formula & system & method & remark & result \\
\hline
NH2/NH-terminated β-Si3N4(0001) (6.0 NH2 nm⁻², 6.0 NH nm⁻²) & band of the N-H stretch of hydrogen-bonded NH2 bonded to Hf and Si (the lower in wavenumber of 2 such; one mode per cell) at the reacting site after the step N-HfCl(NH2)2* + NH3 → N-Hf(NH2)3* + HCl (earlier: HfCl4 binds at N-H and loses Cl as HCl, then NH3 replaces the grafted group's Cl with NH2, releasing HCl (twice)), in-plane cell area of 1.5 nm² & rev-vdW-DF2 & not checked against measurements; the product may have lower forms & infrared intensity (per cell, field normal to the surface) 17 km/mol \\
hydroxylated α-Al2O3(0001), with 15.3 bridging OH per nm² & band of the O-H stretch of hydrogen-bonded OH bonded to two Al (the higher in wavenumber of 2 such; one mode per cell) at the reacting site after the step O-H* + (O)2MoF4* → (O)3MoF3* + HF (earlier: MoF6 binds at O-H and loses F as HF, then the grafted group loses F as HF to another O-H), 1.4 nm² cell & rev-vdW-DF2 & not checked against measurements; the product may have lower forms & infrared intensity (per cell, field normal to the surface) 1.9 km/mol \\
low-cristobalite SiO2(101) (single-silanol coverage: 4.9 nm⁻²) & band of the bend of OH bonded to Ta (one mode per cell) at the reacting site after the step Ta-O-H* + HfCl4 → Ta-O-HfCl3* + HCl (earlier: TaCl5 binds at O-H and loses Cl as HCl, then H2O replaces the grafted group's Cl with OH, releasing HCl (four times)), in-plane cell area of 1.6 nm² & r2SCAN+rVV10 & not checked against measurements; the product may have lower forms & infrared intensity (per cell, field normal to the surface) 36 km/mol \\
bare Al(111) & band of the antisymmetric deformation of CH3 bonded to N (mixed with the umbrella of CH3 bonded to N; 15 modes per cell) at the reacting site after the step Hf(NMe2)4 → Hf(NMe2)3* + NMe2*, 1.1 nm² cell & r2SCAN+rVV10 & not checked against measurements; the product may have lower forms & infrared intensity (per cell, field normal to the surface) 12 km/mol \\
bare Mo(110) surface & band of the C-O stretch of O bonded to C and two Mo (the higher in wavenumber of 2 such; one mode per cell) at the reacting site after the step W(CO)6 → W(CO)5* + CO*, in-plane cell area of 1.1 nm² & r2SCAN+rVV10 & not checked against measurements; the product may have lower forms & infrared intensity (per cell, field normal to the surface) 15 km/mol \\
H-terminated Si(100)-(2×1) (one H per dimer atom) & band of the O-C stretch of CH3 bonded to O (the lower in wavenumber of 2 such; one mode per cell) at the reacting site after the step Si-H* + Hf(OMe)4 → Si-Hf(OMe)3* + MeOH, in-plane cell area of 1.2 nm² & DFT (PBEsol) & not checked against measurements; the product may have lower forms & infrared intensity (per cell, field normal to the surface) 2.4 km/mol \\
a-InGaZnO4 surface at a coverage of 6.9 OH/nm² & band of the Al-O stretch of O bonded to Al and two Zn (mixed with the skeletal bend at Zn bonded to four O; one mode per cell) at the reacting site before the step O-H* + O-AlCl2* → (O)2AlCl* + HCl (earlier: AlCl3 monomer binds at O-H and loses Cl as HCl), in-plane cell area of 1.2 nm² & DFT (PBEsol) & not checked against measurements; one small patch, and a learned potential made the glass; other bonds also changed, which the equation doesn't show & infrared intensity (per cell, field normal to the surface) 33 km/mol \\
hydroxylated m-HfO2(-111) (2.3 terminal OH and 2.3 μ-OH per nm²) & band of the Si-O stretch of O bonded to three Hf and Si (mixed with the bend of OH bonded to two Hf; 2 modes per cell) at the reacting site after the step O-H* + Si2Cl6 → O-Si(SiCl3)Cl2* + HCl (SiCl3 = trichlorosilyl), in-plane cell area of 1.3 nm² & r2SCAN+rVV10 & not checked against measurements; the product may have lower forms & infrared intensity (per cell, field normal to the surface) 47 km/mol \\
bare Ru(0001) surface & band of the antisymmetric deformation of CH3 bonded to Ru and Si (mixed with the antisymmetric deformation of CH3 bonded to Si; the higher in wavenumber of 2 such; 2 modes per cell) at the reacting site before the step SiMe3* → SiMe2* + Me* (earlier: SiMe3(NMe2) dissociates at its bond to NMe2), in-plane cell area of 1.0 nm² & DFT (PBEsol) & not checked against measurements & infrared intensity (per cell, field normal to the surface) 2.9 km/mol \\
adsorbate-free GaN(10-10) & band of the symmetric N-C stretch of CH3 bonded to N (4 modes per cell) at the reacting site after the step Hf(NMe2)4 → Hf(NMe2)3* + NMe2*, in-plane cell area of 1.0 nm² & DFT (PBEsol) & not checked against measurements; the product may have lower forms; rough, from few k-points & infrared intensity (per cell, summed over both in-plane directions) 88 km/mol \\
H-terminated Ge(100)-(2×1) (one H per dimer atom) & band of the C-C stretch of CH3 bonded to C (mixed with the rock of CH3 bonded to C; the higher in wavenumber of 2 such; one mode per cell) at the reacting site after the step Ge-H* + Hf(NEtMe)4 → Ge-Hf(NEtMe)3* + HNEtMe, in-plane cell area of 1.3 nm² & r2SCAN+rVV10 & not checked against measurements; the product may have lower forms & infrared intensity (per cell, field normal to the surface) 3.1 km/mol \\
bare Cu(110) & band of the rock of CH3 bonded to N (the highest in wavenumber of 4 such; one mode per cell) at the reacting site after the step SiMe3(NMe2) → SiMe3* + NMe2*, 1.1 nm² cell & rev-vdW-DF2 & not checked against measurements; the product may have lower forms & infrared intensity (per cell, field normal to the surface) 0.7 km/mol \\